PBE run on YZr2Ni3Al3 (space group Imm2, no. 44), -2.4% (001) biaxial strain finished: volume = 16.3 Å³ per atom
PBE+D3(BJ) run on In4S3Te3 (space group R3m, no. 160) finished: density = 6.005 g/cm³, mean distance to the nearest neighbour = 2.793 Å, lattice constant a = 3.968 Å, lattice constant c = 57.07 Å, mean distance from the In site to its 6 nearest neighbours = 2.821 Å